Calculated properties

## Ag4RhCu (I422), on the lattice of Mg4RhCu
PBEsol results
remark: without LO-TO splitting
ω_max(Γ): 204 cm^-1

## rhombohedral AlBiSbInO6 (R3), pressurized to 2 GPa
PBEsol results
static dielectric constant: 32.1

## Mg2ZnCd3Se3Te3 (Cm)
HISS results
wavenumber of the lowest-lying optical phonon at the Brillouin zone centre (negative if imaginary): 43.50 cm^-1

## monoclinic Bi2SbAsSe2Te4 (Pm)
r²SCAN+D3(BJ) results
average bond length from Sb to its 6 closest atoms: 3.002 angstrom
average bond length from As to its 6 closest atoms: 2.911 angstrom